Calculated properties

formula	space group	case	experiment	method	remark	result
(1 1 0)-oriented inverse Heusler Mn2RuSi surface	-	t_film = 4.0 Å	-	PBE	doubtful: it includes the strain energy of another functional's geometry	γ_surf 2.54 J/m^2
L11 CoPt	-	-	CoPt (tetragonal, P4/mmm): saturation moment per atom = 1.18 μB (low temperature)	PBE	-	magnetic moment per atom 1.06 Bohr magnetons per atom
SnGeSeTe	P4mm	-	-	PBEsol	-	lattice parameter a 4.187 Å; c-axis length 6.151 Å; density 6.128 g/cm³; mean nearest-neighbor separation 2.771 Å; separation of the closest pair of atoms 2.567 Å
La2Pd5Au5	P-3m1	V(La) (q = 0), 36-atom supercell, referenced to the pure elements	-	PET-MAD-S 1.6 (machine-learned potential)	-	formation energy 4.52 eV
Cs3RbAs4O8	Pm	-	-	MACE-MPA-0+D3(BJ) (machine-learned potential)	-	enthalpy of formation -1.68 eV atom⁻¹
Ti2FeCo	P4/mmm	-	-	LDA	doubtful: it includes the strain energy of another functional's geometry	mixing enthalpy with respect to Pm-3m TiFe and Pm-3m TiCo 5.600 meV per atom
(1 0 0)-oriented thorium orthogermanate surface	I41/amd	t_film = 10.9 Å	-	PBEsol	-	ionization potential 7.04 eV
diindium pentatelluride	Cmc21	nanosheet, 1-layer slab	-	LDA	-	cleaving energy 0.29 J/m^2
periclase (magnesia)	-	(1 1 0) slab, t_film = 9.0 Å	MgO (Fm-3m): ionisation energy = 6.7 eV (MIES)	PBE0@PBE	-	ionization potential 6.41 eV
Sb4SSe3Te2	P1	-	-	rev-vdW-DF2	-	lattice parameter a 4.120 Å; unit-cell parameter b 7.134 Å; c-axis length 9.939 Å
rammelsbergite (nickel diarsenide)	-	(1 0 0) slab, t_film = 4.7 Å	-	LDA	doubtful	average DOS within approximately ±0.2 eV of the Fermi level 0.576 states/eV per atom
Y3C2I	P-3m1	-	-	PBE	-	enthalpy of formation -0.72 eV atom⁻¹
Cu2CdTiS4	I-42m	-	-	PBEsol	without LO-TO splitting	highest Γ-point phonon frequency 413 cm^-1
HfSiSe	P4/nmm	Br substituting for Se, under -1% of biaxial strain in the (001) plane, 1 in 16	-	AM05	doubtful: it includes the strain energy of another functional's geometry	substitutional energy 0.76 eV
AlBP2	-	nanosheet	-	HSE06	-	ionization potential 5.65 eV
(1 1 0)-oriented W2AlSi3 surface	P4mm	t_film = 6.9 Å	-	PBE	-	γ_surf 2.18 J/m^2